Calculated properties

rev-vdW-DF2 run on a bilayer of MoSiGeN4 (N-Si-N-Mo-N-Ge-N from the bottom) on WSi2N4 in AbBcBbA BaAcAaB stacking, sites lettered from the bottom, anions in capitals, strained to a common lattice (remark: not checked against measurements) finished: van der Waals gap (distance between facing atomic planes) = 2.875 angstrom, potential step ΔV (upper minus lower vacuum) = -568.7 mV, interlayer shear phonon frequency with the layers treated as rigid = 22.3 cm⁻¹, rigid-layer breathing mode frequency = 30.2 cm⁻¹
optB86b-vdW run on bilayer of GaSe-type GaInSe2 (Se-In-Ga-Se from the bottom) on ZrSe2 in AbC AbbA stacking, atomic planes listed from the bottom, A/B/C for anions, layers strained to share one in-plane unit cell (remark: not checked against measurements; sensitive to the choice of valence shells) finished: van der Waals gap (distance between facing atomic planes) = 3.018 angstrom
r2SCAN+rVV10 run on antiparallel MgBr₂/GaSe heterobilayer with AbbA BaC stacking (MgBr₂ on top), atomic planes listed from the bottom, A/B/C for anions, layers strained to share one in-plane unit cell (remark: not checked against measurements) finished: van der Waals gap (distance between facing atomic planes) = 3.342 angstrom, potential step ΔV (upper minus lower vacuum) = 96.0 mV, interlayer shear phonon frequency with the layers treated as rigid = 13.3 cm⁻¹, rigid-layer breathing mode frequency = 27.9 cm⁻¹, transferred electron density Δn (bottom layer → top layer) = -2.32 ×10¹² cm⁻²
LDA run on bilayer of GaSe-type In2SSe (S-In-In-Se from the bottom) in AbbA BccB stacking, stacking written from the bottom layer up, anion sites capitalized (remark: not checked against measurements) finished: van der Waals gap (distance between facing atomic planes) = 2.831 angstrom, potential step ΔV (upper minus lower vacuum) = 332.4 mV, interlayer shear phonon frequency with the layers treated as rigid = 15.4 cm⁻¹, rigid-layer breathing mode frequency = 25.9 cm⁻¹
r2SCAN+rVV10 run on an antiparallel bilayer of GaSe-type AlSe on ZrS2 in AbC AccA stacking, sites lettered from the bottom, anions in capitals, strained to a common lattice (remark: not checked against measurements) finished: van der Waals gap (distance between facing atomic planes) = 3.171 angstrom, potential step ΔV (upper minus lower vacuum) = 76.9 mV, interlayer shear phonon frequency with the layers treated as rigid = 17.1 cm⁻¹, rigid-layer breathing mode frequency = 35.1 cm⁻¹, transferred electron density Δn (bottom layer → top layer) = -2.42 ×10¹² cm⁻²
optB86b-vdW run on van der Waals heterobilayer of ZnBr₂ (CdI₂ structure) on ZrS₂, antiparallel, in AbC AcB stacking, atomic planes listed from the bottom, A/B/C for anions, layers strained to share one in-plane unit cell (remark: not checked against measurements; sensitive to the choice of valence shells) finished: van der Waals gap (distance between facing atomic planes) = 3.097 angstrom
LDA run on bilayer of α-In2Se3-type Ga2Te3 (fourfold side down) in AbBcA BaAcB stacking, stacking written from the bottom layer up, anion sites capitalized (remark: not checked against measurements; rough, as the gap is nearly or fully closed; a layer's own planes slip at some shifts, so it may keep its form only by symmetry) finished: van der Waals gap (distance between facing atomic planes) = 3.131 angstrom, potential step ΔV (upper minus lower vacuum) = -890.8 mV, interlayer shear phonon frequency with the layers treated as rigid = 12.9 cm⁻¹, rigid-layer breathing mode frequency = 22.1 cm⁻¹
LDA run on a bilayer of MoSSe (Se-Mo-S from the bottom) on MoSSe (S-Mo-Se from the bottom) in AbA BcB stacking, at -2% biaxial strain, sites lettered from the bottom, anions in capitals (remark: not checked against measurements) finished: van der Waals gap (distance between facing atomic planes) = 3.152 angstrom, potential step ΔV (upper minus lower vacuum) = -39.3 mV, interlayer shear phonon frequency with the layers treated as rigid = 19.9 cm⁻¹, rigid-layer breathing mode frequency = 31.0 cm⁻¹, splitting between the two highest valence bands at K = 49 meV, average electrostatic potential at the top-layer atoms relative to the bottom-layer atoms = -34.8 mV
LDA run on an antiparallel bilayer of H-WTe2 on ZrS2 in AbC AcA stacking, sites lettered from the bottom, anions in capitals, strained to a common lattice (remark: not checked against measurements; rough, as the gap is nearly or fully closed) finished: van der Waals gap (distance between facing atomic planes) = 2.958 angstrom, potential step ΔV (upper minus lower vacuum) = 557.2 mV, interlayer shear phonon frequency with the layers treated as rigid = 21.7 cm⁻¹, rigid-layer breathing mode frequency = 39.1 cm⁻¹